Simulation summary

At the DFT (PBEsol) level, ZnMg3CsPAs2 (Pmm2, no. 25) (-0.5% (010) biaxial strain) shows a hole mass (harmonic mean over directions) of 0.383 m_e, a median energy of the optical transitions of 3.808 eV, an energy relative to the unstrained cell of 0.339 meV/atom and a mean in-plane stress, positive in tension of -0.389 GPa.